Calculated properties

Within r2SCAN meta-GGA, Sc5RuZn4 (P4/mmm) is found to have an average Bader charge of Sc of 1.47 e, an average Bader charge of Ru of -1.85 e and an average Bader charge of Zn of -1.37 e.

NbNiRuZn (I-4m2) was studied in r2SCAN meta-GGA, where its average Bader charge of Nb equals 1.23 e, its average Bader charge of Ni equals -0.44 e, its average Bader charge of Ru equals -0.89 e and its average Bader charge of Zn equals 0.09 e.